r2SCAN meta-GGA predicts that a substitutional Ni impurity at the In site (Ni_In) in TlSe-type In0.5Ga0.5Te (space group I4/mcm) (sublattice concentration 1/8) has a lattice constant a of 8.415 Å, a lattice constant c of 6.771 Å and a change in volume per atom of -3.190 %.
GGA-PBEsol predicts that a substitutional Li impurity at the Ag site (Li_Ag) (site 4 of 4) in Al3Ag5Sr2 (space group C222) (sublattice concentration 1/15) has a lattice constant a of 6.153 Å, a lattice constant b of 6.176 Å, a lattice constant c of 11.46 Å, a mean distance from the doped site to its 5 nearest neighbours of 2.616 Å and a change in volume per atom of -0.036 %.
r2SCAN meta-GGA gives a substitutional In impurity at the vanadium site (In_V) in VNbO5 (space group Pnma) (sublattice concentration 1/4) a lattice constant a of 12.18 Å, a lattice constant b of 5.594 Å, a lattice constant c of 7.105 Å, a mean distance from the doped site to its 4 nearest neighbours of 1.998 Å and a change in volume per atom of 4.843 %.
GGA-PBEsol gives a substitutional Zr impurity at the Ta site (Zr_Ta) in MnNbTaB4 (space group Imm2) (sublattice concentration 1/5) a lattice constant a of 3.058 Å, a lattice constant b of 3.209 Å, a lattice constant c of 13.69 Å, a mean distance from the doped site to its 7 nearest neighbours of 2.391 Å and a change in volume per atom of 1.107 %.
r2SCAN meta-GGA predicts that Pb substituting for Al in cubic Laves phase LaAl2 (space group Fd-3m) (1 in 32) has a lattice constant a of 8.164 Å, a mean distance from the doped site to its 6 nearest neighbours of 3.004 Å and a change in volume per atom of 1.153 %.
r2SCAN meta-GGA gives SnTaO3 (space group C2) a lattice constant a of 5.306 Å, a lattice constant b of 9.180 Å, a lattice constant c of 7.047 Å, a density of 6.914 g/cm³, a mean distance to the nearest neighbour of 2.029 Å and a β of the conventional cell of 103.3 °.
r2SCAN meta-GGA predicts that ZrTi2MoGe2 (space group P4mm) has a lattice constant a of 3.677 Å, a lattice constant c of 7.384 Å, a density of 7.121 g/cm³, a mean distance to the nearest neighbour of 2.659 Å and a mean distance from Mo to its 5 nearest neighbours of 2.718 Å.
r2SCAN meta-GGA predicts that a substitutional Ni impurity at the Co site (Ni_Co) (site 2 of 3) in Al4Co5Nb (space group P4/mmm) (sublattice concentration 1/20) has a lattice constant a of 2.791 Å, a lattice constant c of 15.12 Å, a mean distance from the doped site to its 13 nearest neighbours of 2.665 Å and a change in volume per atom of 0.099 %.